Al2GaP2As in P3m1, (11-20) surface, 3.9 Å film | PBEsol+D3(BJ) | IP: 5.65 eV
Ta₂O₅ (tantalum pentoxide) in #65, (110) facet, 11.0 Å film | r²SCAN | IP: 6.78 eV